Calculated properties

formula	case	functional	site spin magnetisation (Voronoi-cell integration) [electrons]	s-projected spin magnetization within the atom's PAW sphere [electrons]	integrated p spin density inside the atomic PAW sphere [electrons]	d-projected spin magnetization within the atom's PAW sphere [electrons]
monoclinic HfO2	O vacancy adjacent to Sc incorporated on the Hf sublattice, charge 0, spin 1/2, on the O site with 3 Hf at a mean 2.08 Å, about C1 symmetry, nucleus: Sc with 6 O at 2.05 to 2.23 Å, part of the defect, 4.1 Å from the atom with the most spin	HSE06	0.154	0.006	0.009	0.054